Computed values

Within r²SCAN, Zr2Pd4In3 [P-3m1] is found to have a mean imaginary part of the interband dielectric function from 800 to 2500 nm of 31.
Within r²SCAN, BaLaCu2Si2 [P-3m1] (remark: metallic, and in good metals electrons carry most of the heat) is found to have a Pugh's ratio B/G of 1.88, a longitudinal wave velocity of 4.58 km s⁻¹, a transverse speed of sound of 2.55 km s⁻¹, a Debye-averaged speed of sound of 2.84 km s⁻¹, a Debye temperature of 296 K and a glass limit of κ_lat of 0.66 W/m-K.
Within r²SCAN, CaZr2Rh3 [P4/mmm] is found to have a mean Bader atomic volume of calcium of 13.7 Å3, a mean Bader atomic volume of zirconium of 13.1 Å3 and a mean Bader atomic volume of rhodium of 24.2 Å3.
Sc6Ga2Al [Immm] was studied in r²SCAN, where its N(E_F) equals 0.52 per eV per atom.
Within r2SCAN+rVV10, Cr2RhTe6 [P-31m] is found to have a 3d orbital population per Cr atom (occupied states) of 4.9, a barycentre of the filled part of the Cr 3d band referenced to the Fermi energy of -1.93 eV, a 4d orbital population per Rh atom (occupied states) of 8.3, a barycentre of the filled part of the Rh 4d band referenced to the Fermi energy of -2.62 eV, a 5s orbital population per Te atom (occupied states) of 1.8 and a barycentre of the filled part of the Te 5s band referenced to the Fermi energy of -11.14 eV.
Within r2SCAN+U+rVV10, CoRh2F11 [Iba2] is found to have a Co 3d contribution to N(E_F) in states per eV per Co atom of 0.29, a Rh 4d contribution to N(E_F) in states per eV per Rh atom of 2.18 and a F 2p contribution to N(E_F) in states per eV per F atom of 0.29.
CoGeAsO6 [C2/c] was studied in r2SCAN+U, where its average spin moment m_s per Co site including the moments it induces equals 4 μ_B.
Within r²SCAN, CuPuZrS4 [Imma] is found to have a calculated band gap E_g of 0.00 eV.
Bi3O2(AsO4)2 [P-1] was studied in r²SCAN, where its electron effective mass m_e* (6° off the b-axis) equals 2.1 m_e, its m_e* at 7° from the (100) plane normal equals 4.8 m_e and its electron m* at 13° relative to the a–b plane normal equals 12 m_e.
Sr2Cu3ZnGa4 [P-4m2] was studied in r²SCAN, where its real part of the dielectric function at 633 nm equals -14 and its imaginary permittivity ε″ at 633 nm equals 13.
CaTi5O11 [Pnma] was studied in r²SCAN, where its 3d orbital population per Ti atom (occupied states) equals 1.9, its centroid of the occupied Ti 3d PDOS (E_VBM = 0) equals -3.27 eV, its 2p orbital population per O atom (occupied states) equals 4.9 and its centroid of the occupied O 2p PDOS (E_VBM = 0) equals -2.42 eV.
Within r²SCAN, LaCo4P12 [Im-3] is found to have a reflectivity for light of wavelength 450 nm of 51 %, a reflectivity for light of wavelength 550 nm of 45 %, a reflectivity for light of wavelength 633 nm of 41 % and a reflectivity for light of wavelength 650 nm of 39 %.
Within r²SCAN, VCrB2 [Amm2] is found to have a wavelength of the reflectance dip of 460 nm and a reflectance at the dip of 44 %.
(NH4)2TiP4O13 [P-1] was studied in HSE06, where its calculated direct gap E_g^dir equals 4.78 eV and its calculated electronic band gap E_g with SOC included equals 4.78 eV.
SrCaRhZn [R3m] was studied in r2SCAN+rVV10, where its volume per atom equals 29.6 A^3/atom.
Cs2LiIrH6 [P-3m1] was studied in r2SCAN shifted to the HSE06 gap, where its threshold energy for direct absorption of 1 per micrometer equals 4.77 eV, its calculated onset–gap separation (E_onset − E_gap) equals 0.32 eV, its threshold energy for direct absorption of 10 per micrometer equals 5.74 eV, its α_dir(589 nm) equals 0.00 per μm and its ideal solar cell efficiency for a 0.5 μm thick absorber with direct absorption only equals 0.0 %.
Within r²SCAN, Ca3YMg4 [P4/mmm] is found to have an elastic stiffness constant C11 of 41.5 GPa, an elastic stiffness constant C12 of 25.0 GPa, an elastic stiffness constant C13 of 24.6 GPa, an elastic stiffness constant C33 of 39.8 GPa, an elastic stiffness constant C44 of 31.1 GPa and an elastic stiffness constant C66 of 33.4 GPa.
Within r2SCAN shifted to the HSE06 gap, GdBi2O4I [P4/mmm] is found to have a n_∞ of 2.43, an electronic contribution to the dielectric constant of 5.90, a 589 nm refractive index of 2.58, a Δn (long-wavelength limit) of 0.106, a Δn(589 nm) of 0.139 and a threshold energy for direct absorption of 1 per micrometer of 2.63 eV.
Mg3PdCu2In3 [P-62m] was studied in r²SCAN, where its enthalpy of formation equals -0.21 eV/atom.
Ta2RhPt6 [C2/m] was studied in r²SCAN, where its ε″ (interband, 3 eV) equals 27 and its ε″ (interband, 5 eV) equals 10.
CaGaSiH [P3m1] was studied in HSE06, where its calculated direct gap E_g^dir equals 1.83 eV and its calculated electronic band gap E_g with SOC included equals 0.75 eV.
Mg30CoMnO32 [P4/mmm] was studied in r2SCAN+U, where its unsigned quadrupole coupling constant (QCC) of Mn equals 0.524 MHz and its Mn NQR frequency ν_NQR (highest line) equals 0.154 MHz.
Within r²SCAN, Ti6SiC4 [Cmcm] is found to have an electric field gradient V_zz at Si of 2.53 ×10²¹ V/m² and an asymmetry parameter of the electric field gradient at Si of 0.22.
Within r²SCAN, Sr3CaSn12 [P4/mmm] is found to have a Bader partial charge averaged over Sr sites of 1.28 e, a Bader partial charge averaged over Ca sites of 1.33 e and a Bader partial charge averaged over Sn sites of -0.43 e.